Calculations on ordered Mg₀.₂₅Cd₀.₂₅Hg₀.₅Te in I-42m, tetragonal with LDA yield an average volume per atom of 33.6 Å3/atom.